* 2H-moly disulfide (P63/mmc), complex of oxygen incorporated on the sulfur sublattice and tantalum incorporated on the molybdenum sublattice, 2H polytype, at the measured lattice, charge -1, Cs symmetry, local vibrational mode: the 3rd highest of 3: GGA-PBEsol (remark: may lie within the host's longitudinal optical band) harmonic vibrational frequency 481 1/cm
* a-HfO2 (6.7 OH/nm²), p-toluidine adsorbed, 1.19 nm² supercell, gas pressure 10 Pa: transition-state theory on rev-vdW-DF2//r²SCAN+rVV10 (remark: not checked against measurements; one patch of a glass that a learned potential made) log₁₀ of the equilibrium fractional surface coverage of the undissociated molecule at 250 °C, reactions excluded -3.1
* a-InGaZnO4 (6.9 OH/nm²), C atom (in CO2; bonded to 2 O, and to O of the surface) of reacted CO2 (turned into CHO3 (with OH from the slab, on In and Zn)), adsorbed at an areal density of 0.86/nm²: r²SCAN ΔSCF on r²SCAN+rVV10 geometries (remark: its lab check passed, but had no case like this; one small patch, and a learned potential made the glass; the surface is metastable, as it has a lower form; other products may be lower; less sure, as electrons probably drifted into a level that the hole pulls down) binding energy Eb of the carbon 1s level with respect to the vacuum level of the surface without adsorbates (calibrated to one measured line) 294.87 eV
* 5-layer stack of BN in Ab Ca Bc Ab Ba stacking, site letters run upward through the stack, cations lowercase and anions uppercase: r²SCAN+rVV10 (remark: not checked against measurements) CB edge position (M point) vs. top vacuum level -1.429 eV, proportion of the conduction-band-edge state localised in layer 1 from the bottom 29 %, proportion of the conduction-band-edge state localised in layer 2 from the bottom 40 %, proportion of the conduction-band-edge state localised in layer 3 from the bottom 23 %, proportion of the conduction-band-edge state localised in layer 4 from the bottom 8 %, proportion of the conduction-band-edge state localised in layer 5 from the bottom 1 %
* amorphous Si42C10O64 cell representing H-free SiOC with 9 at.% C, one Kr atom, transition state at the bottleneck of one cell, in a ring of 12 Si, 1 C and 11 O atoms, centered 2.78 Å from the nearest atom of the unperturbed glass, shortest contact Kr–O 2.90 Å: r²SCAN+rVV10 (remark: the glass is a bond-switching model) guest harm. vib. freq. (highest, glass fixed) 110 1/cm, harmonic wavenumber ν̃ of the 2nd highest guest mode in a rigid glass matrix 60 1/cm
* amorphous InGaZnO_x (In/Ga/Zn molar ratio 1/1/4), O atom (bonded to 1 In, 1 Ga and 2 Zn; 3.90 Å from the defect) at an O vacancy holding two H (charge 0; as two H on metals; the missing O was bonded to 2 Ga and 1 Zn; nearest metals Zn at 1.9 Å, Ga at 1.9 Å, Ga at 2.1 Å, Ga at 3.0 Å and Ga at 3.1 Å): LAK on r²SCAN geometries (remark: such values missed their lab check; a learned potential made the glass; includes a lasting rearrangement of the glass) ¹⁷O QCC (C_Q) -1.42 MHz
* oxidation of the Si–Sn bond in the SiGeSn cluster model Si(OH)3-SnH3 by H2O2 in aqueous solution, with 3 extra water molecules treated explicitly, 1 mol L⁻¹ etchant, oxidation via a multistep mechanism: r²SCAN-D4/SMD//B3LYP-D4 (remark: this method missed its lab check; the change with temperature is unreliable) log10 of the Eyring rate constant per bond (s⁻¹) at 80 °C and 1 M etchant 3.1
* sublimation 1/2 Al2(C7H13N2)2(Me)4(s) → AlC9H19N2(g) (C7H13N2 has SMILES CC(C)[N-]C1=NCCC1), crystalline molecular solid, P21/c symmetry, primitive-cell Z = 2: rev-vdW-DF2 (remark: this method missed its lab check on differences between like compounds) zero-point energy change on sublimation -8.9 kJ/mol
* OsAl (Pm-3m), F migration by the interstitial mechanism: PBEsol + harmonic transition-state theory on rescaled r²SCAN geometries and vibrations (remark: not checked against measurements; most of the impurity would be trapped at vacancies, so a measured diffusivity would be lower) base-10 logarithm of the diffusivity D (m²/s) at 100 °C -12.1, base-10 logarithm of the diffusivity D (m²/s) at 400 °C -9.9, base-10 logarithm of the diffusivity D (m²/s) at 800 °C -8.8, diffusion activation energy Q (from the slope of the Arrhenius plot at 400 °C) 0.37 eV, log10 of the diffusion pre-exponential factor D0 (m²/s) at 400 °C -7.1
* SiBrI adspecies on the Si termination of Mo3Si(110): rev-vdW-DF2 (remark: some starts fell apart, so it may be short-lived) Bader charge on the adsorbate (net) -0.24 e, ΔWF on adsorption, 1.35 nm² per adsorbate 0.15 eV, maximum harmonic vibrational wavenumber of the adsorbate 439 1/cm
* interstitial O in amorphous In-Ga-Zn oxide (In:Ga:Zn = 1:3:2): HISS (remark: a learned potential made the glass; not checked against measurements, and a related check on crystals missed) standard deviation among sites of the thermodynamic charge transition level (0/-2) 0.22 eV, width (standard deviation) of the distribution over sites of VBM-referenced (0/-2) transition levels 0.23 eV
* clean CoSi2(111) with the surface stacking sequence Si/Co/Si, surface Co atom (bonded to 7 Si, and to O of the adsorbate; 0.5 Å below the adsorbate-free surface's top heavy atom) beside intact adsorbed OH, adsorbed at an areal density of 0.91/nm²: RPBE ΔSCF on r²SCAN+rVV10 geometries (remark: its lab check passed, but had no case like this; its calibration, in a metal, may not carry over) BE(Co 2p3/2) relative to the Fermi edge with single-line experimental calibration 778.25 eV
* gas-phase reaction AgCl(PH3) → AgCl + PH3: ωB97M(2)//PBE0-D3(BJ) (remark: not checked against measurements) BDE_298 134.6 kJ/mol
* amorphous InGaZnO_x (In/Ga/Zn molar ratio 2/1/1), Ga atom (bonded to 4 O; 3.46 Å from the defect) at an O vacancy holding one H (charge +1; as H on metal; the missing O was bonded to 2 In and 2 Zn; nearest metals Zn at 1.8 Å, Zn at 2.0 Å, In at 2.3 Å, In at 2.6 Å and Ga at 3.4 Å): HSE06 on r²SCAN geometries (remark: such values missed their lab check; a learned potential made the glass) ⁷¹Ga quadrupolar coupling constant C_Q 19.2 MHz
* first transition state in the aqueous oxidation of the Si-Si bond of Si(SiH3)F2-SiH3 (a cluster model of silicon) by H2O2 with NH3, 3 further explicit waters, etchant at 1 mol/L, its parts already together, multistep oxidation; at this point: Si-O forms and H transfer: ωB97M-V/SMD//B3LYP-D4 Wiberg index of the scissile Si–Si bond to the leaving group 0.94, q_IAO(central Si) 1.15 e, IAO charge on the leaving Si 0.34 e, WBI of the forming Si–O bond 0.20
* α-quartz silicon(IV) oxide (P3221), complex of germanium incorporated on the silicon sublattice and an oxygen interstitial, charge +1, spin 1/2, about C1 symmetry, nucleus: O with 1 O at 1.31 Å and 1 Si at 1.76 Å, part of the defect, 1.31 Å from the atom with the most spin: HSE p-orbital spin population in the atom's PAW sphere 0.375 electrons
* dissociation of adsorbed CHNH2 into CHNH* and H* on Si-terminated NbSi2(10-12): rev-vdW-DF2 (remark: this method missed its lab check; the surface itself rearranges) forward barrier Ea,fwd, referenced to the adsorbed reactant 0.99 eV
* an isolated pair of neutral P and Pb atoms, lowest electronic state found, spin-unrestricted: scalar-relativistic r²SCAN expectation value of S² at a separation of 0.7 Å 0.75, expectation value of S² at a separation of 0.8 Å 0.75, expectation value of S² at a separation of 0.9 Å 0.75, expectation value of S² at a separation of 1 Å 0.76, expectation value of S² at a separation of 1.1 Å 0.76, expectation value of S² at a separation of 1.2 Å 0.76
* Au_3 cluster on the clean W-terminated WC(0001) surface, before reaction with the surface: GGA-PBEsol (remark: the same calculation in r2SCAN+rVV10 missed its lab check) energy of the heaped or upright form less the flat-lying form 0.98 eV
* titanium monosilicide (Pnma), suspended (010)-oriented film, 0.73 nm in thickness,, d = 4 ML, current parallel to [100], T = 300 K: PBEsol on rescaled r²SCAN geometries (remark: not checked against measurements) G_ball/W 2.30 G₀/nm, ballistic electrical conductance divided by cross-section area 0.247 ×10¹⁵ S/m², bulk-normalized ballistic conductance per area 0.974, σ/σ_bulk (same constant τ) 0.547
* an isolated pair of neutral Si and Lu atoms, lowest electronic state found, relative to the separate atoms: scalar-relativistic CCSD(T) (remark: not checked against measurements) energy relative to the separated atoms at R = 1.8 Å 2.813 eV, energy relative to the separated atoms at R = 2 Å 0.147 eV, energy relative to the separated atoms at R = 2.2 Å -1.464 eV
* pair of neutral Sc and Mn atoms in vacuum, lowest-energy electronic solution found, vs. two non-interacting atoms: scalar-relativistic PBE0 (remark: not checked against measurements) energy relative to the separated atoms at R = 1.8 Å 0.637 eV, energy relative to the separated atoms at R = 2 Å 0.244 eV
* pristine (001) facet of C54-type TiSi2, O atom (bonded to C, and to Si and Ti of the surface) of intact adsorbed acetic acid, adsorbed at an areal density of 0.64/nm²: r²SCAN+rVV10 (remark: the thin slab distorts; the surface is metastable, as it has a lower form) d_O-C 1.42 Å, O–Si bond length to the surface 1.83 Å, O–Ti bond length to the surface 2.29 Å, Δz above the uppermost heavy atom of the adsorbate-free surface 1.5 Å
* Ti2AlC (P63/mmc), glide on (0001) with slip vector 1/3[11-20], interlayer distance across the slip plane: 2.28 Å: r²SCAN (remark: not checked against measurements) unstable SFE with both in-plane and out-of-plane relaxation 770 mJ/m², fractional slip displacement at the energy maximum, with lateral as well as normal relaxation 0.64